DFT results

r²SCAN+D3(BJ) run on InGaSSe (C2/m, #12), neutral V(Ga), 24-atom supercell finished: average outward relaxation of the first-neighbor shell around the defect = 0.328 Å, maximum host-atom displacement = 0.826 Å
DFT-PBEsol run on SrLaCoH₆ (F-43m, #216), neutral V(La), 36-atom supercell finished: average outward relaxation of the first-neighbor shell around the defect = 0.111 Å, maximum host-atom displacement = 0.150 Å
DFT (r2SCAN) run on HfZrMoN₃ (P6₃mc, #186), neutral Zr(Mo), 48-atom supercell finished: average outward relaxation of the first-neighbor shell around the defect = 0.056 Å, maximum host-atom displacement = 0.059 Å
DFT (r2SCAN) run on Ta₇Nb₉ (Pm-3m, #221), neutral V(Ta) (site 3 of 3), 32-atom supercell finished: average outward relaxation of the first-neighbor shell around the defect = -0.174 Å, maximum host-atom displacement = 0.174 Å
DFT (r2SCAN) run on MgZn₅S₂Se₄ (Cm, #8), neutral V(Zn) (site 1 of 5), 24-atom supercell finished: average outward relaxation of the first-neighbor shell around the defect = -0.009 Å, maximum host-atom displacement = 0.108 Å
DFT (r2SCAN) run on Al₃AsSb₂ (P6₃mc, #186), neutral V(Al) (next to 3 As and 1 Sb), 48-atom supercell finished: average outward relaxation of the first-neighbor shell around the defect = 0.017 Å, maximum host-atom displacement = 0.378 Å
DFT (r2SCAN) run on In₃AlSb₄ (P3m1, #156), neutral V(Sb) (site 4 of 4), 32-atom supercell finished: average outward relaxation of the first-neighbor shell around the defect = -0.195 Å, maximum host-atom displacement = 0.366 Å
DFT (r2SCAN) run on La₅ZnPb₃ (P6₃/mcm, #193), neutral Pb(Zn), 36-atom supercell finished: average outward relaxation of the first-neighbor shell around the defect = 0.017 Å, maximum host-atom displacement = 0.053 Å